(11-20) InBP2 surface [P3m1, no. 156], 9.0 Å thick | HSE (remark: doubtful: it includes the strain energy of another functional's geometry) | surface energy -0.2 J/m²